Computed values

With rev-vdW-DF2, we obtain for the reaction CHC* → CH* + C* on Ru(0001) precovered with 3.9 CN per nm² (lateral cell area: 1.02 nm²) a C-C distance in the transition state (breaking bond) of 2.38 Å, a magnitude of the transition state's imaginary frequency (rigid slab) of 153 cm-1, a net Bader charge on the adsorbate in the transition state of -0.82 e and a zero-point correction to the forward barrier of -0.05 eV. Calculations on the surface reaction cyclo[CCCHCHCHCH](a) → CCHCHCHCHC(a) on the Ir(111) facet with rev-vdW-DF2 yield a C-C distance in the transition state (breaking bond) of 1.85 Å, a magnitude of the transition state's imaginary frequency (rigid slab) of 275 cm-1, a net Bader charge on the adsorbate in the transition state of -0.43 e and a zero-point correction to the forward barrier of -0.09 eV. With rev-vdW-DF2, we obtain for the fragmentation of CH3C* into surface-bound CH3 and C on the silicon/titanium-terminated (131) plane of C54 TiSi2 (unit cell with a < b < c) (remark: the surface itself rearranges) a C-C distance in the transition state (breaking bond) of 2.23 Å, a magnitude of the transition state's imaginary frequency (rigid slab) of 375 cm-1, a net Bader charge on the adsorbate in the transition state of -2.15 e and a zero-point correction to the forward barrier of -0.10 eV. Calculations on the decomposition of *CH3C to *CH3 and *C over IrSi(011) with Si termination (axis convention b < a < c) with rev-vdW-DF2 yield a C-C distance in the transition state (breaking bond) of 2.05 Å, a magnitude of the transition state's imaginary frequency (rigid slab) of 412 cm-1, a net Bader charge on the adsorbate in the transition state of -1.44 e and a zero-point correction to the forward barrier of -0.09 eV. With rev-vdW-DF2, we obtain for the reaction CCHCH2CCCHCHC* → CCH2CHC* + CCHCHC* on Rh(211) a C-C distance in the transition state (breaking bond) of 1.97 Å, a magnitude of the transition state's imaginary frequency (rigid slab) of 409 cm-1, a net Bader charge on the adsorbate in the transition state of -1.10 e and a zero-point correction to the forward barrier of -0.04 eV. Calculations on the surface reaction CHCHC_ads → CHC_ads + CH_ads over Ni(111) with rev-vdW-DF2 yield a C-C distance in the transition state (breaking bond) of 2.00 Å, a magnitude of the transition state's imaginary frequency (rigid slab) of 186 cm-1, a net Bader charge on the adsorbate in the transition state of -0.92 e and a zero-point correction to the forward barrier of -0.07 eV. With rev-vdW-DF2, we obtain for the reaction CHCC* → CHC* + C* on Al/Sc-terminated Al3Sc(111) (remark: a much lower path may exist) a C-C distance in the transition state (breaking bond) of 1.88 Å, a magnitude of the transition state's imaginary frequency (rigid slab) of 223 cm-1, a net Bader charge on the adsorbate in the transition state of -4.93 e and a zero-point correction to the forward barrier of -0.09 eV. Calculations on loss of a C atom from CH2C(O)CHC(C)O* to the Co(0001) surface, leaving CH2C(O)CHCO* + C* with rev-vdW-DF2 yield a C-C distance in the transition state (breaking bond) of 2.03 Å, a magnitude of the transition state's imaginary frequency (rigid slab) of 355 cm-1, a net Bader charge on the adsorbate in the transition state of -1.62 e and a zero-point correction to the forward barrier of -0.07 eV. With rev-vdW-DF2, we obtain for the surface reaction CHCHCHC_ads → CHCHC_ads + CH_ads at the Al-terminated (001) surface of θ-CuAl2 a C-C distance in the transition state (breaking bond) of 2.20 Å, a magnitude of the transition state's imaginary frequency (rigid slab) of 467 cm-1, a net Bader charge on the adsorbate in the transition state of -3.78 e and a zero-point correction to the forward barrier of -0.09 eV. With rev-vdW-DF2, we obtain for the surface reaction CH3CO_ads → CH3_ads + CO_ads over Mo(321) a C-C distance in the transition state (breaking bond) of 2.04 Å, a magnitude of the transition state's imaginary frequency (rigid slab) of 354 cm-1, a net Bader charge on the adsorbate in the transition state of -0.88 e and a zero-point correction to the forward barrier of -0.07 eV. Calculations on the reaction CCC* → C2* + C* on Al-terminated Al3Ti(110) with rev-vdW-DF2 (remark: the surface itself rearranges; the barrier may be too low, as DFT didn't follow the whole path) yield a C-C distance in the transition state (breaking bond) of 2.04 Å, a magnitude of the transition state's imaginary frequency (rigid slab) of 282 cm-1, a net Bader charge on the adsorbate in the transition state of -4.53 e and a zero-point correction to the forward barrier of -0.09 eV. Calculations on the reaction CHCHCH* → C2H2* + CH* on Si-terminated tetragonal MoSi2(112) with rev-vdW-DF2 (remark: the surface itself rearranges) yield a C-C distance in the transition state (breaking bond) of 1.83 Å, a magnitude of the transition state's imaginary frequency (rigid slab) of 364 cm-1, a net Bader charge on the adsorbate in the transition state of -2.30 e and a zero-point correction to the forward barrier of -0.07 eV. With rev-vdW-DF2, we obtain for the reaction CHC* → CH* + C* on Ni/Si-terminated NiSi(010) (axes b < a < c) (remark: the saddle has no imaginary mode on a rigid slab; the barrier may be too low, as DFT didn't follow the whole path) a C-C distance in the transition state (breaking bond) of 2.25 Å, a net Bader charge on the adsorbate in the transition state of -2.62 e and a zero-point correction to the forward barrier of -0.04 eV.